DFT results

The recoil ejection of O from the surface of (100)-oriented TiN with 16.8 × 10¹⁴ oxygen atoms/cm² added to its bare surface (outward normal impulse on the oxygen atom, bound to the surface via 2 titanium neighbors and recessed 3.24 Å from the highest atom, recoil energy 10.56 eV, one trajectory in a 0.71 nm² cell at 0 K) was studied in r²SCAN molecular dynamics, where its pull-back force on O at 4.87 fs equals 4.43 eV/Å, its pull-back force on O at 10.35 fs equals 5.61 eV/Å, its pull-back force on O at 15.91 fs equals 4.18 eV/Å, its pull-back force on O at 24.33 fs equals 2.34 eV/Å, its pull-back force on O at 34.95 fs equals 1.14 eV/Å and its pull-back force on O at 47.65 fs equals 0.50 eV/Å.
Within r²SCAN molecular dynamics, the recoil ejection of O from the surface of bixbyite-structure In$_2$O$_3$(111) carrying 3.4 bridging F per square nanometre after fluorination (outward normal impulse on the oxygen atom, bound to the surface via 4 indium neighbors and recessed 1.83 Å from the highest atom, recoil energy 8.18 eV, one trajectory in a 1.78 nm² cell at 0 K) is found to have a pull-back force on O at 5.48 fs of 1.53 eV/Å, a pull-back force on O at 11.25 fs of 3.08 eV/Å, a pull-back force on O at 16.58 fs of 4.08 eV/Å, a pull-back force on O at 24.33 fs of 3.61 eV/Å, a pull-back force on O at 34.35 fs of 1.47 eV/Å and a pull-back force on O at 46.35 fs of 0.99 eV/Å.
The recoil ejection of O from the surface of bare Cu2O(111) (kick along the outward normal to the O atom, which has 4 O-Cu bonds to the surface and lies 1.14 Å below the highest atom, 1.24 nm² cell at 0 K, one trajectory after a recoil of 7.456 eV) was studied in r²SCAN molecular dynamics, where its pull-back force on O at 5.78 fs equals 1.20 eV/Å, its pull-back force on O at 11.86 fs equals 2.03 eV/Å, its pull-back force on O at 17.33 fs equals 3.69 eV/Å, its pull-back force on O at 25.28 fs equals 3.75 eV/Å, its pull-back force on O at 36.19 fs equals 1.58 eV/Å and its pull-back force on O at 48.06 fs equals 0.95 eV/Å.
Within r²SCAN molecular dynamics, the recoil ejection of O from the surface of MgO(100) surface without adsorbates (cell 1.41 nm², 0 K, highest O in the slab (5 O-Mg bonds to the surface) recoiling with 13.41 eV at 50° from the outward normal, azimuth random and open, single trajectory) is found to have a pull-back force on O at 55.8 fs of 0.77 eV/Å and a pull-back force on O at 67.3 fs of 0.36 eV/Å.